Computed values

AlN, defect pair of a Mg-on-Al substitution and a Ti-on-Al substitution, charge -1, spin 1/2, about Cs symmetry, nucleus: Ti with 4 N at 1.90 to 2.09 Å, part of the defect and with the most spin by PBEsol on HSE06 geometries (remark: not checked against measurements) => CQ(⁴⁷Ti) 24.4 MHz
tetragonal TiSrO3 (I4/mcm), Cr-on-Ti substitution, charge -1, spin 3/2, about C1 symmetry, nucleus: Ti with 6 O at 1.86 to 2.05 Å, 3.84 Å from the atom with the most spin, mean of 3 alike by r2SCAN on HSE06 geometries (remark: not checked against measurements; some of the distortion may be the host's own; its structure isn't quite that of the measured centre) => CQ(⁴⁷Ti) 3.45 MHz
monoclinic ZrO2 (P21/c), Ti on Zr's site next to a vacancy of O, charge 0, spin 1, on the O site with 3 Zr at a mean 2.09 Å, about C1 symmetry, nucleus: Ti with 6 O at 2.04 to 2.28 Å, part of the defect and with the most spin by DD-PBE0 on HSE06 geometries (remark: not checked against measurements; the sign means little, as η is near 1) => CQ(⁴⁷Ti) 38.1 MHz
beta-Ga2O3 (C2/m), C on O's site next to Ti on Ga's site, charge 0, spin 1/2, on the Ga site with 6 O at a mean 2.00 Å and the O site with 3 Ga at a mean 1.87 Å, about Cs symmetry, nucleus: Ti with 1 C at 1.91 Å and 5 O at 1.92 to 2.15 Å, part of the defect, 1.91 Å from the atom with the most spin by HSE06 (remark: not checked against measurements; this charge is never the stable one) => CQ(⁴⁷Ti) -45.9 MHz, EFG asymmetry parameter η 0.72
rutile TiO2 (P42/mnm), Ni on Ti's site, charge -2, spin 1, about D2h symmetry, nucleus: Ti with 6 O at 1.87 to 2.00 Å, 3.54 Å from the atom with the most spin, mean of 4 alike by r2SCAN on HSE06 geometries (remark: not checked against measurements) => CQ(⁴⁷Ti) -22.8 MHz
zircon-type HfSiO4, defect pair of a Si antisite on the Hf site and a Ti-on-Hf substitution, charge -1, spin 1/2, about Cs symmetry, nucleus: Ti with 7 O at 1.97 to 2.21 Å, part of the defect and with the most spin by HSE06 (remark: not checked against measurements) => CQ(⁴⁷Ti) 45.5 MHz, EFG asymmetry parameter η 0.58
bixbyite In2O3, defect pair of a N-on-O substitution and a Ti-on-In substitution, charge +1, spin 1/2, on the In site with 6 O at a mean 2.19 Å, about C1 symmetry, nucleus: Ti with 5 O at 1.90 to 2.19 Å and 1 N at 2.02 Å, part of the defect, 2.02 Å from the atom with the most spin by HSE06 (remark: not checked against measurements; this charge is never the stable one) => CQ(⁴⁷Ti) -23.6 MHz, EFG asymmetry parameter η 0.13
monoclinic HfO2, defect pair of a C-on-O substitution and a Ti-on-Hf substitution, charge +1, spin 1/2, on the O site with 3 Hf at a mean 2.08 Å, about C1 symmetry, nucleus: Ti with 1 C at 1.96 Å and 6 O at 1.99 to 2.23 Å, part of the defect, 1.96 Å from the atom with the most spin by HSE06 (remark: not checked against measurements; this charge is never the stable one) => CQ(⁴⁷Ti) -31.8 MHz, EFG asymmetry parameter η 0.84